{"formula": "CeV2O5", "sg": "Pbam", "case": "(021) surface", "xc": "DFT-r2SCAN", "WF [eV]": 3.8}